Simulation summary

rhombohedral SrPbAsI (R3m)
functional: GLLB-SC
CBM effective mass: 0.37 m0

monoclinic InGa3Al2N6 (Pm), +2% axial strain in the [010] direction
functional: r2SCAN meta-GGA
volume: 11.8 Å3/atom

antiperovskite ZnCo3C
functional: PET-OMat-S (machine-learned potential)
volume: 10.4 Å3/atom

tetragonal MoNbCN (P4/mmm)
functional: SevenNet-l3i5 (machine-learned potential)
remark: without LO-TO splitting
top zone-centre optical mode: 521 1/cm